At the r2SCAN+rVV10 level, a near-interface Si dangling bond with three O neighbours in SiO₂/Si(001) (model 3) (3.6 Å into the amorphous SiO2 from interface 2, total charge 0, reaction: Si-H + NH3 → Si-NH2 + H2) (remark: one path at one site in one model; not checked against measurements) shows an energy of the transition state relative to the neutral passivated site alone and NH3 in the gas of 1.15 eV. At the r²SCAN level, the •Si≡O3 defect near the interface of SiO₂ on Si-strained Si₀.₅Ge₀.₅(001) (3.6 Å into the amorphous SiO2 from interface 2, total charge 0, reaction: Si-H + NH3 → Si-NH2 + H2) (remark: one path at one site in one model; not checked against measurements) shows an energy of the transition state relative to the neutral passivated site alone and NH3 in the gas of 1.38 eV.